Simulation summary

TiWRuAl3 (Amm2); GAM; ΔE$_f$: -0.33 eV per atom
tetragonal Sc$_2$HfNbGe$_2$ (P$\bar{4}$m2); MVS; electronic density of states near the Fermi level (within about 0.2 eV): 0.661 states/eV per atom
cubic NbRhCu$_4$ (F$\bar{4}$3m), pressure: 9 GPa; HSE06 hybrid DFT; calculated band gap E$_g$: 0.00 eV
TiAl5 (Amm2); HSE03; cell volume per atom: 16.1 A^3/atom
monoclinic In$_5$N$_2$PSbAs (Cm); GGA-PBEsol (remark: without LO-TO splitting); ω$_{max}$(Γ): 476 1/cm
tetragonal LaZrAs (P4/nmm); GGA-PBEsol (remark: without LO-TO splitting); ω$_{max}$(Γ): 250 1/cm
monoclinic NbV$_2$Zn$_3$ (C2/m); GGA-PBEsol; electronic density of states near the Fermi level (within about 0.2 eV): 0.829 states/eV per atom; Hill shear modulus: 56.49 GPa; E$_{VRH}$: 151.5 GPa; ν$_H$: 0.341; longitudinal acoustic velocity (polycrystalline average): 5.487 km/s; shear sound speed (polycrystalline): 2.694 km/s
trigonal In$_2$GaN$_3$ (P$\bar{3}$m1), +2% (0001) biaxial strain; GGA-PBEsol; lattice constant a: 3.253 angstrom; c lattice constant: 7.765 angstrom; D$_{calc}$: 7.966 g/cm3; avg. NN distance r$_{NN}$: 2.259 angstrom; minimum first-shell distance around N: 2.204 angstrom; longest N bond length in the first coordination shell: 2.330 angstrom
orthorhombic MgScTiCSn (Pmmm), +2.25% strain along the [010] axis, no transverse cell relaxation; HSE03; lowest Γ-point phonon frequency excluding acoustic modes (imaginary reported as negative): 119.7 1/cm
rhombohedral LiYTe$_2$ (R3m); rVV10 (remark: without LO-TO splitting); ω$_{max}$(Γ): 281 1/cm
rhombohedral Rb$_2$K$_2$CdSb$_2$ (R$\bar{3}$m); GGA-PBEsol (remark: without LO-TO splitting); ω$_{max}$(Γ): 216 1/cm
tetragonal Mg$_3$Pd$_2$In (P4/mmm); OFR2; cell volume per atom: 17.5 A^3/atom
triclinic Al$_2$SeSI$_2$ (P$\bar{1}$); DFT-LDA (remark: doubtful: it relaxed to a cell whose proportions differ from the given one's by over 8%); bulk modulus B: 16 GPa
EuCu2Sn2 (C2/m); HSE06 hybrid DFT (remark: without LO-TO splitting); ω$_{max}$(Γ): 201 1/cm
orthorhombic Rh$_2$CdHg$_3$ (Cmmm); r2SCAN meta-GGA; lattice constant a: 4.223 angstrom; length of lattice vector b: 12.88 angstrom; c lattice constant: 3.965 angstrom; D$_{calc}$: 14.17 g/cm3; avg. NN distance r$_{NN}$: 2.841 angstrom; minimum first-shell distance around Cd: 2.897 angstrom
tetragonal Sc$_3$Ag$_2$Zn (P4/mmm); HSE06 hybrid DFT; cell volume per atom: 19.8 A^3/atom